{"compound": "MgY5Sc4", "space_group": "P4/mmm", "system": "neutral Mg interstitial, 40-atom cell", "method": "BEEF-vdW", "density of states within about 0.4 eV of the Fermi energy [states/eV per atom]": 1.434}
{"compound": "SrV3O8", "space_group": "C2/m", "method": "r²SCAN", "min. internuclear distance [Å]": 1.647}
{"compound": "TiTa5Pt2", "space_group": "P-4m2", "system": "neutral Ti monovacancy, 32-atom supercell", "method": "HSE03", "density of states within about 0.4 eV of the Fermi energy [states/eV per atom]": 0.584}
{"compound": "ordered SnS0.8Se1.2", "space_group": "P3m1", "system": "Sb atom occupying a Sn lattice site (site 4 of 5), site fraction 1/15", "method": "r2SCAN+D3(BJ)", "remark": "doubtful", "total magnetization of the cell [μB]": 0.125, "maximum site-projected spin moment [μB]": 0.019}
{"compound": "V2Ru3Ir3", "space_group": "Pm", "system": "neutral Ir vacancy (site 2 of 3), 32-atom cell", "method": "r²SCAN", "average outward displacement of the defect's nearest neighbors [Å]": -0.017, "maximum host-atom displacement [Å]": 0.071}
{"compound": "CdInPSe", "system": "(11-20)-oriented film, film thickness ~8 Å, plane indexed on the ordered lattice", "method": "GGA-PBEsol", "ionization potential [eV]": 5.50}
{"compound": "Zr8Sn", "space_group": "I4/mmm", "system": "(110) surface, 6.8-Å-thick slab", "method": "r²SCAN", "work function φ [eV]": 3.91}
{"compound": "TaSn2S2Se4", "space_group": "P3m1", "system": "neutral Se monovacancy (site 2 of 4), 36-atom simulation cell, with respect to the elemental phases", "method": "r2SCAN+D3(BJ)", "E_form [eV]": 1.70}
{"compound": "Ta3Ni2", "space_group": "I4/mmm", "system": "(110) surface, 6.7-Å-thick slab", "method": "r²SCAN", "⟨dNN⟩ [Å]": 2.568, "vertical distance between the film's topmost and bottommost nuclei [Å]": 4.612, "min. internuclear distance [Å]": 2.481}
{"compound": "Ag3Sn", "space_group": "Pm-3m", "system": "Li atom occupying an Ag lattice site, site fraction 1/24", "method": "r²SCAN", "remark": "doubtful", "density of states within about 0.4 eV of the Fermi energy [states/eV per atom]": 0.274}
{"compound": "Pb6STe5", "space_group": "P-3m1", "system": "(10-10) surface, 11.7-Å-thick slab", "method": "r²SCAN", "conduction band minimum below the vacuum level [eV]": 4.11}
{"compound": "Cs4AuHCl2", "space_group": "P2/m", "system": "Se atom occupying a Cl lattice site (site 1 of 2), site fraction 1/8", "method": "HSE", "ΔE_sub [eV]": 3.00}
{"compound": "K2SrZn2S4", "space_group": "C2/m", "system": "(010) surface, 4.0-Å-thick slab", "method": "r²SCAN", "surface energy per unit area [J/m²]": 0.39}
{"compound": "Sn6As2Se3S", "space_group": "P-1", "system": "neutral Se vacancy (site 2 of 2), 36-atom cell", "method": "GGA-PBEsol", "density of states within about 0.4 eV of the Fermi energy [states/eV per atom]": 0.347}
{"compound": "Ti3Mo2Co", "space_group": "P4/mmm", "system": "neutral Ti monovacancy (14-fold site), 24-atom supercell", "method": "GGA-PBEsol", "density of states within about 0.4 eV of the Fermi energy [states/eV per atom]": 1.156, "spin polarization around the Fermi energy [%]": -1.00, "total magnetization of the cell [μB]": 1.41, "maximum site-projected spin moment [μB]": 0.436}
{"compound": "MnSnSb2O8", "space_group": "Cmmm", "system": "(010) surface, 6.8-Å-thick slab", "method": "r²SCAN", "remark": "not the ground state", "surface energy per unit area [J/m²]": 0.60}
{"compound": "Mg2IrAl3", "space_group": "R-3m", "method": "MS-PBEl", "density of states within about 0.4 eV of the Fermi energy [states/eV per atom]": 0.344}
{"compound": "La2Rh2In3", "space_group": "C2/m", "method": "rMS-RPBEl", "density of states within about 0.4 eV of the Fermi energy [states/eV per atom]": 0.626}
{"compound": "Na3LiPo4Se4S4", "space_group": "C222", "method": "AM05", "remark": "doubtful: it includes the strain energy of another functional's geometry", "E_form [eV atom⁻¹]": -0.52}
{"compound": "SrTiF5", "space_group": "C2/c", "system": "Pb atom occupying a Ti lattice site, site fraction 1/4", "method": "vdW-DF-cx", "remark": "doubtful: it includes the strain energy of another functional's geometry", "ΔE_sub [eV]": 2.65}
{"compound": "Na2HgSe2", "space_group": "I4/mmm", "system": "Ca atom occupying a Na lattice site, site fraction 1/10", "method": "r²SCAN", "cell length a [Å]": 4.208, "c-axis lattice parameter [Å]": 16.38, "mean dopant-site bond length (CN = 5) [Å]": 2.936, "relative variation of the volume per atom [%]": -1.081}
{"compound": "ordered MoSe1.5Te0.5", "space_group": "Pm", "system": "In atom occupying a Mo lattice site (next to 2 Mo, 5 Se and 1 Te), site fraction 1/8", "method": "r2SCAN+D3(BJ)", "cell length a [Å]": 6.221, "unit-cell parameter b [Å]": 3.495, "c-axis lattice parameter [Å]": 6.234, "mean dopant-site bond length (CN = 8) [Å]": 2.980, "relative variation of the volume per atom [%]": 1.173}
{"compound": "YAl4Sn", "space_group": "F-43m", "system": "neutral Y antisite on the Sn site, 48-atom simulation cell, with respect to the elemental phases", "method": "r²SCAN", "E_form [eV]": -2.59}
{"compound": "MgPtPd2", "space_group": "P4/mmm", "system": "Li substituting for Pd, 1 in 16", "method": "GGA-PBEsol", "density of states within about 0.4 eV of the Fermi energy [states/eV per atom]": 0.758}